{"compound": "bare CoSi2(111), ending in a Si-Co-Si trilayer", "system": "O atom (bonded to Ru, and to Si of the surface; one of 4 alike) of intact adsorbed RuO4, coverage 0.91 per nm²", "method": "r²SCAN+rVV10", "remark": "partly dissociated, with a bond stretched by over 18%; may be in another magnetic state; at best metastable, as a reacted form is lower; a bond of the surface opens", "oxygen–ruthenium bond length [Å]": 1.97, "r(O_ads–Si_surf) [Å]": 1.63, "height along the surface normal, measured from the adsorbate-free slab's topmost heavy atom [Å]": 1.5}
{"compound": "Ge(100)-(2×1), with one OH and one H on each dimer, and every OH on the same side of the row", "system": "O atom (in HO4Ru; bonded to Ru, and to Ge of the surface) of reacted RuO4 (turned into HO4Ru (with H from the slab, on Ge)), coverage 0.78 per nm²", "method": "r²SCAN+rVV10", "remark": "other products may be lower", "oxygen–ruthenium bond length [Å]": 1.94, "r(O_ads–Ge_surf) [Å]": 1.77, "height along the surface normal, measured from the adsorbate-free slab's topmost heavy atom [Å]": 0.1}
{"compound": "bare monoclinic HfO2(001)", "system": "O atom (bonded to Ru, and to 2 Hf of the surface; one of 2 alike) of intact adsorbed RuO4, coverage 0.95 per nm²", "method": "r²SCAN+rVV10", "remark": "the surface is metastable, as it has a lower form; a bond of the surface opens", "oxygen–ruthenium bond length [Å]": 1.89, "min. O-Hf bond length (to surface) [Å]": 2.14, "largest O(adsorbate)–Hf(surface) bond distance [Å]": 2.20, "height along the surface normal, measured from the adsorbate-free slab's topmost heavy atom [Å]": 0.4}